Simulation summary

Si0.5Ge0.5(100)-(2×1), with one H on each dimer atom, etch step H2O2(g) → H2O (near the surface, with no covalent bond to it) + O (on its neighbour Si and a further Si), with the surface's Si-Si parted (the first reaction of H2O2 near the Ge-Si back bond of (*Si)2(*SiH)GeH), at a site where one Si atom starts bonded to Si at 2.35, Ge at 2.38, Ge at 2.40, Ge at 2.41 Å, 1.22 nm² cell by transition-state theory on r2SCAN+rVV10 (remark: this method missed its lab check on barriers; another bond may react more easily; one random arrangement of the alloy) => log10 of the rate of crossing the barrier in s⁻¹ (from the gas at 1 Torr, per free site, 25 °C) -2.6, log10 of the rate of crossing the barrier in s⁻¹ (from the gas at 1 Torr, per free site, 250 °C) -0.5, log10 of the rate of crossing the barrier in s⁻¹ (from the gas at 1 Torr, per free site, 600 °C) 0.9, log10 of the rate constant of crossing the barrier in s⁻¹ (from the adsorbed state, 25 °C) 2.6, log10 of the rate constant of crossing the barrier in s⁻¹ (from the adsorbed state, 250 °C) 6.6, log10 of the rate constant of crossing the barrier in s⁻¹ (from the adsorbed state, 600 °C) 8.7
β-Si3N4(0001) with 6.0 NH2 and 6.0 NH per nm², etch step (*N)2(*NH)GeF + HF(g) → (*N)2GeF2···*NH2 (HF adding across the Ge-N back bond (to *NH); Ge in place of the reacting Si atom), 1.50 nm² cell by transition-state theory on HSE06-D3(BJ)//r2SCAN+rVV10 with a CCSD(T) cluster correction (remark: r2SCAN+rVV10 missed its lab check on barriers; a higher saddle may lie on the way) => log10 of the rate of crossing the barrier in s⁻¹ (from the gas at 1 Torr, per free site, 250 °C) -4.1, log10 of the rate of crossing the barrier in s⁻¹ (from the gas at 1 Torr, per free site, 600 °C) -1.6, log10 of the rate constant of crossing the barrier in s⁻¹ (from the adsorbed state, 25 °C) -10.1, log10 of the rate constant of crossing the barrier in s⁻¹ (from the adsorbed state, 250 °C) -0.4, log10 of the rate constant of crossing the barrier in s⁻¹ (from the adsorbed state, 600 °C) 4.7
H-terminated Ge(111) (one H per surface Ge atom), etch step (*Ge)SiH2F + H2O(g) → *GeH + SiH2F(OH)(g) (H2O breaking the last Si-Ge back bond), simulation box with 1.25 nm² in-plane area by transition-state theory on HSE06-D3(BJ)//r2SCAN+rVV10 with a CCSD(T) cluster correction (remark: r2SCAN+rVV10 missed its lab check on barriers) => log10 of the rate of crossing the barrier in s⁻¹ (from the gas at 1 Torr, per free site, 25 °C) -15.0, log10 of the rate of crossing the barrier in s⁻¹ (from the gas at 1 Torr, per free site, 250 °C) -8.0, log10 of the rate of crossing the barrier in s⁻¹ (from the gas at 1 Torr, per free site, 600 °C) -4.2, log10 of the rate constant of crossing the barrier in s⁻¹ (from the adsorbed state, 25 °C) -7.0, log10 of the rate constant of crossing the barrier in s⁻¹ (from the adsorbed state, 250 °C) 1.1
bare Ru(0001) surface, reaction NH3 → NH2* + H* (dissociative adsorption), slab model with a 1.01 nm² lateral cell by transition-state theory on RPBE//r2SCAN+rVV10 (remark: r2SCAN+rVV10 missed its lab check on barriers) => log10 of the rate of crossing the barrier in s⁻¹ (from the gas at 1 Torr, per free site, 300 °C) -3.4, log10 of the rate of crossing the barrier in s⁻¹ (from the gas at 1 Torr, per free site, 400 °C) -2.5, log10 of the rate constant of crossing the barrier in s⁻¹ (from the adsorbed state, 100 °C) -3.7, log10 of the rate constant of crossing the barrier in s⁻¹ (from the adsorbed state, 200 °C) -0.4, log10 of the rate constant of crossing the barrier in s⁻¹ (from the adsorbed state, 300 °C) 1.8, log10 of the rate constant of crossing the barrier in s⁻¹ (from the adsorbed state, 400 °C) 3.4